1. α-Al2O3, Sc_Al, global-minimum configuration found for each charge state: HSEsol (remark: the supercell may bias an open shell's anisotropy; not checked against measurements) strain derivative of the defect formation energy, dE_f/dε, for biaxial tension in the (001) plane, q = -1, E_F at the VBM -400 meV/%, minimum ∂E_form/∂ε over orientations, uniaxial tension along [100] with lateral relaxation, charge state -1, Fermi level at E_v -147 meV/%, max ∂E_form/∂ε for [100] uniaxial stress, tension positive, maximum taken over orientations, charge state q = -1, ε_F = VBM -130 meV/%
2. baddeleyite-type HfO2, (Nb_Hf + Y_Hf) complex, global-minimum configuration found for each charge state: HSE06 hybrid DFT (remark: the supercell may bias an open shell's anisotropy; not checked against measurements) strain derivative of the defect formation energy, dE_f/dε, for biaxial tension in the (001) plane, q = +1, E_F at the VBM -51 meV/%, dE_f/dε (uniaxial stress ∥ [100], tensile ε > 0, q = +1, E_F = E_VBM) -8 meV/%
3. alpha-quartz SiO2 (P3221), (Ga_Si + Mg_Si) complex, global-minimum configuration found for each charge state: HSE06 hybrid DFT (remark: the supercell may bias an open shell's anisotropy; not checked against measurements) dE_f/dε for biaxial strain in the (001) plane, tension positive, q = 0 -45 meV/%, strain derivative of the defect formation energy for uniaxial stress along [100] (tensile strain positive), charge state 0, minimum over defect orientations -34 meV/%, maximum ∂E_form/∂ε over orientations, uniaxial tension along [100] with lateral relaxation, charge state 0 1 meV/%